We ran HSE06 on a (1 0 0)-oriented surface of beta-RbCrCl3 (C2/m) (film thickness 12.0 Å) (remark: not the ground state) and found that its electron affinity is 2.02 eV. We ran HISS on a two-dimensional crystal of MgMn2Cl6 (C2/m) (1 layer thick) (remark: not the ground state) and found that its electron affinity is 2.69 eV. When a (100)-oriented slab of RbIn4I5 (approx. thickness: 11 Å, orientation: {310} (parent cubic basis)) is calculated with HSE06, the electron affinity is 2.41 eV. We ran PBEsol on a (0 1 0)-oriented surface of BaAuSbSe3 (P21/m) (film thickness 4.1 Å) and found that its electron affinity is 4.52 eV. We ran HISS on a (0 1 0)-oriented surface of strontium tellurate (P2/c) (film thickness 18.1 Å) and found that its electron affinity is 2.52 eV. When a two-dimensional crystal of WMoS2Te2 (P2/m) (3-layer) is calculated with LDA (remark: doubtful), the electron affinity is 3.66 eV. When a (1 1 0)-oriented surface of Al2PAs (I-42d) (film thickness 3.9 Å) is calculated with HLE16, the electron affinity is 4.30 eV. When a (0 1 0)-oriented surface of In2CrTeO8 (Cmmm) (film thickness 6.9 Å) is calculated with r²SCAN, the electron affinity is 6.55 eV. We ran LDA on a sheet of Nb2W2O11 (R-3m) (2 layers) and found that its electron affinity is 6.92 eV. When TiO2 (rutile, P42/mnm) is measured, the electron affinity is 4 eV. We ran HSE06 on a (1 0 0)-oriented surface of ramsdellite-type titanium(IV) oxide (film thickness 18.8 Å) and found that its electron affinity is 4.83 eV. We ran HSE06 on neutral Vac(In) in a sheet of InNbO3 (periodic cell with 30 atoms) and found that its electron affinity is 4.42 eV. When a (11-20)-oriented surface of InGaF6 (R-3) (film thickness 10.3 Å) is calculated with GAM, the electron affinity is 6.06 eV. When a two-dimensional crystal of tungsten dioxydifluoride (Cc) (1 layer thick) is calculated with LDA, the electron affinity is 6.88 eV. When a (0 0 1)-oriented surface of VSnS4 (P21/c) (film thickness 6.2 Å) is calculated with LDA, the electron affinity is 4.81 eV. We ran HSE06 on a (11-20)-oriented surface of Ga2Al2P3As (P3m1) (film thickness 5.8 Å) and found that its electron affinity is 4.30 eV. We ran r²SCAN on a (0 1 0)-oriented surface of Pb2Sn2SeTe3 (C2/m) (film thickness 4.4 Å) and found that its electron affinity is 3.53 eV.